Simulation summary

gaseous WO2(NEt2)2⁻, doublet, anion of: bis(diethylamido)dioxotungsten by ωB97X-D3(BJ) -> Hirshfeld charge on the W atom 0.61 e, Hirshfeld charge on each O atom -0.48 e, least positive Hirshfeld charge on one diethylamido ligand -0.34 e, most positive Hirshfeld charge on one diethylamido ligand -0.31 e, Hirshfeld spin population on the W atom 0.75, Hirshfeld spin population on each O atom 0.03